DFT results

* Lu2 N1 S1 [#160]: hybrid DFT (HSE06) calculated band-gap energy 0.0 eV
* C2 Co4 Cu1 Fe1 Sc2 [#139], P = 4 GPa: DFT-PBEsol D(E) averaged from about 0.2 eV below to about 0.2 eV above E_F 0.581 states/eV per atom
* Al1 N3 Y2 [#164]: HSE03 calculated band-gap energy 1.2 eV
* Mo1 P2 [#36], under uniaxial strain of -0.5% in the [100] direction: DFT (r2SCAN) atomic volume 15 Å3/atom
* Al3 As4 In3 Sb2 [#156]: hybrid DFT (HSE06) bulk modulus 60 GPa
* Pb1 Sn1 Te3 Zn1 [#44], in the PbCdSnTe3 lattice: hybrid DFT (HSE06) D(E) averaged from about 0.2 eV below to about 0.2 eV above E_F 0.076 states/eV per atom
* Ga1 O4 Ta1 [#216]: r2SCAN+D3(BJ)-ATM atomic volume 25 Å3/atom
* Ba2Cu2CoO2Se2 [I4/mmm]: mBEEF D(E) averaged from about 0.2 eV below to about 0.2 eV above E_F 0.363 states/eV per atom, DOS spin polarization near E_F -54.66 %, maximum spin magnetic moment on a single atom 2.019 μ_B
* Ba1 Ga1 Pt1 [#187]: DFT (r2SCAN) phonon contribution to the basal-plane electrical resistivity at room temperature 35.51 μΩ-cm, c-axis ρ_e-ph at room temperature 73.78 μΩ-cm, λ 0.641, electron mean free path at room temperature 3.966 nm
* orthorhombic CsPbBr3, under uniaxial strain of +0.8% in the [010] direction: TASK calculated band-gap energy 4.4 eV
* C1 N2 Zn1 [#119]: r2SCAN-L CBM effective mass 0.66 m0
* Hf1 Ru1 Sn1 [#216]: DFT (r2SCAN) D(E) averaged from about 0.2 eV below to about 0.2 eV above E_F 1.351 states/eV per atom, mean Fermi velocity ⟨v_F⟩ 3.100 10⁵ m/s, ħω_p (directional average) 4.542 eV, mean ρ_0 × λ over crystal directions 8.887 10⁻¹⁶ Ω m²
* tetragonal scheelite BiVO4 [I41/a], -1% biaxial strain in the (001) plane: r2SCAN+D3(BJ)-ATM energy relative to the unstrained structure 1.905 meV atom⁻¹, half-trace of the in-plane stress tensor (compression negative) -2.444 GPa
* Ag3 Te2 [#164]: hybrid DFT (HSE06) calculated band-gap energy 0.0 eV
* Al5Bi2AsSe3 [Pmm2]: HSE12s+SOC atomic volume 28 Å3/atom
* Co4Sb3AsS4 [P1]: DFT-PBEsol (remark: doubtful) directionally averaged hole effective mass (harmonic mean) 0.554 m0
* Ir1 Ru3 Sr8 [#221]: OFR2 D(E) averaged from about 0.4 eV below to about 0.4 eV above E_F 0.945 states/eV per atom
* Pb4SSe2Te [R3m]: hybrid DFT (HSE06) calculated minimum direct band gap 1.752 eV
* Au1 Ga1 Mg1 Y1 [#216], under uniaxial strain of -1% in the [110] direction: MACE-MPA-0 (machine-learned potential) minimum optical phonon frequency ω_min at the Γ point (imaginary modes negative) 77.66 cm⁻¹
* Cd4SeTe3 [Pmm2]: DD-RSH-CAM+SOC calculated band-gap energy 1.4 eV
* Sc2 Se1 Te2 [#9], sheared by +3% between the [010] and [001] axes: hybrid DFT (HSE06) calculated band-gap energy 1.2 eV
* Si4 Ti3 Zr1 [#6]: DFT (r2SCAN) D(E) averaged from about 0.2 eV below to about 0.2 eV above E_F 0.279 states/eV per atom
* MgZnIn [P-62m]: DFT-PBEsol minimum optical phonon frequency ω_min at the Γ point (imaginary modes negative) 68.01 cm⁻¹
* α-NaBH4 [F-43m]: DFT (r2SCAN) atomic volume 9 Å3/atom